[RPBE//r²SCAN+rVV10] initially clean α-MoO3(010) surface with 5.4 O atoms per nm² each replaced by 2 Cl, reaction O(surface) + Cl2(g) → 2 Cl(surface) + 1/2 O2(g), 1.29 nm² cell (remark: not checked against measurements; a rebuilt layer, which a real surface needn't reach; the slab may be too thin): avg. reaction energy, zero to current coverage = 0.53 eV
[r²SCAN+rVV10 on rev-vdW-DF2 geometries] clean rutile SnO2(110), ordered monolayer of the phosphonic acid C6H2F5O3P (R-PO(OH)2 → RPO3H* + H*, R = pentafluorophenyl, H* on a surface anion), 1.86 molecules per nm², 2 per cell (remark: not checked against measurements; sensitive to the slab's thickness; protons moved, so the layer isn't quite the equation's product): reaction energy per molecule relative to the uncoated surface and gas-phase molecules (negative = favorable) = -4.64 eV
[G0W0@ωB97X-D3(BJ)//ωB97X-D3(BJ)] gaseous MoCp(allyl)(CO)2, name: (allyl)dicarbonyl(cyclopentadienyl)molybdenum (remark: not checked against measurements): ionisation energy of occupied level 13, counted from the highest, degenerate levels grouped = 15.0 eV, ionisation energy of occupied level 14, counted from the highest, degenerate levels grouped = 15.0 eV, ionisation energy of occupied level 15, counted from the highest, degenerate levels grouped = 16.2 eV, ionisation energy of occupied level 16, counted from the highest, degenerate levels grouped = 17.6 eV, ionisation energy of occupied level 17, counted from the highest, degenerate levels grouped = 17.9 eV, ionisation energy of occupied level 18, counted from the highest, degenerate levels grouped = 18.5 eV
[HSE06] nitrogen substituting for oxygen near the interface of amorphous HfO2 on amorphous InGaZn4O7, 1.9 Å into the amorphous InGaZn4O7 from interface 2, at a site bonded to 1 Ga + 1 In + 2 Zn (remark: one site in one model): net spin moment, q = +4 = 1 Bohr magnetons, shortest bond length of the N atom, to O, charge state +4 = 1.271 Å, Q(N) from IAO analysis, charge state +4 = 0.13 e, maximum Hirshfeld spin moment on a single atom (N), charge state +4 = 0.55 Bohr magnetons